Computed values

Crystal	Case	Theory	Remark	Initial-state In 1s binding-energy shift (relative to its element's mean in the defect-free film) [eV]	Initial-state In 1s binding-energy shift (relative to the same atom without the defect) [eV]
a-InGaZnO4 at a low density of 5.53 g/cm³	In atom (neighbours O at 2.05, 2.07, 2.13, 2.13 and 2.17 Å; nearest metal Ga at 2.94 Å; 2.67 Å from the defect) at interstitial H (charge +1; as a hydroxyl; nearest metals In at 2.6 Å, In at 2.7 Å, Zn at 2.8 Å, Zn at 3.0 Å and In at 3.1 Å)	DFT-r2SCAN	not checked against measurements; a learned potential made the glass; without the cell's charged background, about 0.2 eV higher per unit of positive charge; with the core hole its sign may differ	0.18	0.27